W4MoC4 (I4/m) by DFT-PBEsol → density of states N(E) averaged over approximately E_F ± 0.2 eV 0.527 states/eV per atom, modulus of rigidity (Hill average) 173.8 GPa, E_VRH 440.0 GPa, stiffness matrix element C11 660.4 GPa, stiffness matrix element C12 245.5 GPa, stiffness matrix element C13 88.00 GPa
AuCu6Ge (P-6m2) by DFT-PBEsol → density of states N(E) averaged over approximately E_F ± 0.2 eV 0.338 states/eV per atom, modulus of rigidity (Hill average) 48.72 GPa, E_VRH 132.6 GPa, stiffness matrix element C11 232.3 GPa, stiffness matrix element C12 137.2 GPa, stiffness matrix element C13 111.5 GPa
ordered Sc0.5Al0.5N (P4/nmm) by SOGGA → V/N 9.9 A^3/atom
AuIrS2 (R-3m), -2% uniaxial strain along [0001] by r2SCAN-L → V/N 19.5 A^3/atom
MgLu2RhO6 (R-3) by DFT-r2SCAN → density of states N(E) averaged over approximately E_F ± 0.2 eV 0.441 states/eV per atom, DOS spin polarization near E_F -91.31 %, largest atomic spin magnetic moment 0.538 μB
TiPt2 (Immm) by TM → density of states N(E) averaged over approximately E_F ± 0.2 eV 0.631 states/eV per atom, average v_F 4.334 10⁵ m/s
silver vanadium trioxide (AgVO3) (R-3) by DFT-r2SCAN → formation energy per atom -1.83 eV atom⁻¹
In2TaAsO8 (Cmmm) by r2SCAN+D3(BJ) → formation energy per atom -2.02 eV atom⁻¹